Formula	Space group	System	Method	Remark	Result	experimental value
Al3As2Sb	P3m1	-	r2SCAN	-	cell parameter a 4.131 Å; unit-cell parameter c 10.14 Å	-
Mg2Cd2HgTeSe4	C2	(100) surface, 4.8 Å film	r2SCAN	-	mean NN distance 2.526 Å; film thickness measured between the outermost atomic centers 3.859 Å; closest atom–atom distance 2.464 Å	-
ordered W0.5Mo0.5STe	Cm	two-dimensional structure, 1 layer thick	r2SCAN+D3(BJ)	-	conduction band minimum below the vacuum level 3.98 eV	-
PtNi3Si8	P4/mmm	point defect Cu_Ni (site 1 of 2), on 1 of 6 sublattice sites	PBE	-	cell parameter a 3.956 Å; unit-cell parameter c 11.04 Å; ⟨dNN⟩ (dopant site, 8-fold coordination) 2.428 Å; relative change in mean atomic volume 1.669 %	-
TaNbO5 (010) surface	P2_1/m	t_film = 5.7 Å	MACE-MPA-0+D3(BJ) (machine-learned potential)	-	E_surf 0.79 J m-2	-
Ga2AlAs3 (100) surface	Imm2	t_film = 10.0 Å	LDA	doubtful: it includes the strain energy of another functional's geometry	E_surf 0.84 J m-2	-
Sr2HfZrO6	P4/mbm	neutral Zr-on-Hf antisite, 40-atom cell, from the pure elements	PBE	doubtful	E_f 0.47 eV	-
WIr3O8	P2/m	-	PBEsol	doubtful: it includes the strain energy of another functional's geometry	formation energy per atom -1.13 eV atom⁻¹	-
orthorhombic NiSi (001) surface	Pnma	t_film = 8.4 Å	r2SCAN	-	N(E) within ~0.2 eV of EF 0.481 states/eV per atom	-
ordered Ge2Sn0.5Si0.5N4	P1	-	GLLB-SC	-	conduction-band effective mass 0.22 m0	-
SnSi2Ge3 (11-20) surface	P3m1	H-terminated 8.2 Å slab	r2SCAN	-	conduction band minimum below the vacuum level 3.34 eV	-
γ-TiCu	P4/nmm	(100) surface, 7.8 Å film	PET-MAD-S 1.6 (machine-learned potential)	-	E_surf 2.34 J m-2	-
ordered Ba0.5Sr0.5FCl (110) surface	Imma	t_film = 4.3 Å	PBE	-	E_surf 0.23 J m-2	-
WS2	P63/mmc	sheet, 1 layer	PET-OMAD-S+D3(BJ) (machine-learned potential)	-	formation energy per atom -0.86 eV atom⁻¹	-
ZrN	P6_3/mmc	point defect Bi_Zr, on 1 of 18 sublattice sites	r2SCAN	-	N(E) within ~0.4 eV of EF 0.264 states/eV per atom	-
3R-MoSSe	R3m	two-dimensional structure, 2-layer	PBE+rVV10L	doubtful	valence band maximum below the vacuum level 5.91 eV	-
TiN	-	film, in (11-20) orientation,, thickness of about 7 Å, with substitution of the outermost Ti by Cr	PBE	-	calculated energy band gap 0.00 eV	-
Mg2PdAg	P4/mmm	point defect Pb_Ag, on 1 of 8 sublattice sites	PBE	-	N(E) within ~0.4 eV of EF 0.329 states/eV per atom	-
VSi2	P3112	neutral V vacancy, 27-atom cell	r2SCAN	-	average displacement of first-nearest-neighbor atoms away from the defect site -0.031 Å; largest host-atom relaxation distance 0.112 Å	-
Sn3Si	P3m1	-	PBEsol	-	N(E) within ~0.2 eV of EF 0.098 states/eV per atom	-
ZnFe2HfO6	R3	neutral Zn vacancy, 40-atom cell, from the pure elements	PBE	doubtful	E_f 2.70 eV	-
YGe2SbTe5	P3m1	neutral point defect Vac_Te (next to 3 Ge and 3 Sb), relative to the pure elements, supercell of 36 atoms	rev-vdW-DF2	-	E_f 2.26 eV	-
ordered Ba0.75Sr0.25ZrO3	Pm	-	PBE	-	mean atomic volume 14.9 Å³ per atom	-
Al2O3 (11-20) surface	R3m	t_film = 7.5 Å	r2SCAN	-	calculated energy band gap 3.97 eV	bulk Al2O3 (sapphire, R-3c): band gap = 9.0 eV (300 K)
Ag2GeO3	Pmmn	(100) surface, 4.6 Å film	r2SCAN	-	E_surf 0.87 J m-2	-
ordered Sn0.25Si0.25Ge0.5	R3m	-	PBE	-	formation energy per atom 0.09 eV atom⁻¹	-
α-TiCl3	-	two-dimensional structure, 2-layer	optB88-vdW	-	work function φ 5.32 eV	-
W2MoS5Te	Cm	neutral point defect Vac_S (site 2 of 5), relative to the pure elements, supercell of 27 atoms	r2SCAN+D3(BJ)	-	E_f 3.33 eV	-
ScCuSTe	Pmm2	Zr substituting for Sc, 1 in 8	PBEsol	-	substitution energy E_sub 0.78 eV	-
HgInAlO4	R3m	-	PBE	-	mean atomic volume 12.9 Å³ per atom	-
ordered CdSe0.4Te0.6	R3m	point defect P_Se (site 2 of 2), 25% P doping	PBE	-	cell parameter a 4.519 Å; unit-cell parameter c 56.27 Å; ⟨dNN⟩ (dopant site, 4-fold coordination) 2.636 Å; relative change in mean atomic volume -1.268 %	-
TiSn2S6	C2/m	two-dimensional structure, 1 layer thick	AM05	-	conduction-band effective mass 0.77 m0	-